First-principles data

When a complex of N incorporated on the O sublattice and C incorporated on the Si sublattice in alpha-quartz silica (P3221) (charge 0, C1 symmetry, local vibrational mode: the 3rd highest of 4, in a phonon gap) is calculated with DFT (r2SCAN) (remark: may lie within the host's longitudinal optical band), the share of the mode's kinetic energy (on a Si 1.74 Å from the defect's N) is 0.05 and the angle of the motion from the c axis (for the defect's C) is 80 degrees.
We ran DFT (r2SCAN) on a complex of a H interstitial and Mg incorporated on the Si sublattice in 4H-silicon carbide (P63mc) (4H polytype, charge -1, Cs symmetry, local vibrational mode: the highest of 3, mainly a stretch of C-H) and found that its share of the mode's kinetic energy (on the defect's H) is 0.94, its share of the mode's kinetic energy (on a C 1.09 Å from the defect's H) is 0.06 and its angle of the motion from the c axis (for the defect's H) is 19 degrees.
We ran DFT (r2SCAN) on W on Hf's site next to interstitial H in monoclinic HfO2 (P21/c) (charge -1, C1 symmetry, local vibrational mode: the highest of 2, mainly a stretch of W-H) and found that its share of the mode's kinetic energy (on the defect's H) is 0.99.